ZnV8 (I4/mmm, No. 139), neutral vanadium vacancy (next to 13 V and 1 Zn), calculated in a cell of 27 atoms / r²SCAN / average displacement of first-nearest-neighbor atoms away from the defect site -0.024 angstrom / largest displacement magnitude among host-lattice atoms 0.165 angstrom